DFT results

CrRhGa (P3m1, trigonal) by rMGGAC (remark: doubtful) -> magnetic moment 0.08 Bohr magnetons per atom
Ba2IrScO6 (P4/mmm, tetragonal), P4/mmm configuration, 67% heteroatomic pairs by DFT (r2SCAN) -> magnetic moment 0.20 Bohr magnetons per atom
ScMnF5 (C2/c) by HISS -> magnetic moment 0.71 Bohr magnetons per atom
Ta2TiVO8 (Cmmm, orthorhombic) by HISS -> magnetic moment 0.25 Bohr magnetons per atom
RuCuF6 (P-31c) by DFT (r2SCAN) -> magnetic moment 0.38 Bohr magnetons per atom
TaMnNi5Rh (Pmmm, orthorhombic) by r2SCAN+SOC -> magnetic moment 0.67 Bohr magnetons per atom
CrTiN2 (Cm, monoclinic) by DFT (r2SCAN) -> magnetic moment 0.00 Bohr magnetons per atom
SrCr7O12 (Im-3, cubic) by HSEsol -> magnetic moment 1.00 Bohr magnetons per atom